Calculated properties

Cu3 O4 (#2) / r²SCAN+U+rVV10 / shear modulus 49 GPa / Young's modulus 133 GPa
Pd9 Si2 Zn9 (#107) / r2SCAN / shear modulus 34 GPa / Young's modulus 95 GPa
Rb8PbBr7 (P-43m) / r²SCAN+rVV10 / shear modulus 7 GPa / Young's modulus 17 GPa
Tl2GeO3 (Pnma) / r2SCAN / shear modulus 13 GPa / Young's modulus 32 GPa
Al1 Ga1 Ru1 (#129) / r2SCAN / shear modulus 124 GPa / Young's modulus 304 GPa
Ru4AlGe3 (Pmmm) / r2SCAN / shear modulus 77 GPa / Young's modulus 208 GPa
Cd1 Lu2 Se4 (#62) / r²SCAN+rVV10 / shear modulus 27 GPa / Young's modulus 70 GPa
La2 O5 Sr1 Zn1 (#140) / r2SCAN / shear modulus 50 GPa / Young's modulus 130 GPa
Mg4 Nb1 O48 P15 V4 (#1) / r²SCAN+U / shear modulus 42 GPa / Young's modulus 103 GPa
Cl6 Li3 Sc1 (#193) / r²SCAN+rVV10 / shear modulus 16 GPa / Young's modulus 40 GPa
Cu1 F6 Li1 Se2 Sr4 (#115) / r2SCAN / shear modulus 36 GPa / Young's modulus 90 GPa
Ba3SiO (Pnma) / r2SCAN / shear modulus 22 GPa / Young's modulus 56 GPa